{"compound": "InGaZnO4", "space_group": "P2/m", "system": "Ir on Ga's site, Ga and Zn ordered in rows, charge +3, spin 1/2, about Cs symmetry, nucleus: Ga with 4 O at 1.85 to 1.94 Å, 3.24 Å from the atom with the most spin", "method": "PBEsol on HSE06 geometries", "⁶⁹Ga quadrupole coupling constant [MHz]": 15.9, "net unpaired spin inside the atomic Voronoi polyhedron [electrons]": 0.000}
{"compound": "α-gallium(III) nitride", "system": "complex formed by a vacant Ga site and substitutional Fe on the Ga site, charge -3, spin 5/2, about C1 symmetry, nucleus: Ga with 4 N at 1.85 to 1.99 Å, 3.14 Å from the atom with the most spin", "method": "HSE06", "⁶⁹Ga quadrupole coupling constant [MHz]": -26.9, "nuclear quadrupole coupling asymmetry η": 0.29, "net unpaired spin inside the atomic Voronoi polyhedron [electrons]": 0.021, "local s-channel spin population (PAW-sphere projection) [electrons]": 0.005, "net p-electron spin within the atom's projector augmented-wave sphere [electrons]": 0.010, "atomic d spin population ρd (PAW sphere) [electrons]": 0.009}
{"compound": "beta-gallium(III) oxide", "space_group": "C2/m", "system": "complex formed by substitutional N on the O site and substitutional C on the O site, charge 0, spin 1/2, on the O site with 3 Ga at a mean 1.87 Å and the O site with 3 Ga at a mean 1.87 Å, about Cs symmetry, nucleus: Ga with 3 O at 1.83 to 1.86 Å and 1 C at 2.05 Å, 2.05 Å from the atom with the most spin, mean of 2 alike", "method": "HSE06", "remark": "this charge is never the stable one", "⁶⁹Ga quadrupole coupling constant [MHz]": -23.2, "nuclear quadrupole coupling asymmetry η": 0.59, "net unpaired spin inside the atomic Voronoi polyhedron [electrons]": 0.076, "local s-channel spin population (PAW-sphere projection) [electrons]": 0.023, "net p-electron spin within the atom's projector augmented-wave sphere [electrons]": 0.048, "atomic d spin population ρd (PAW sphere) [electrons]": 0.013}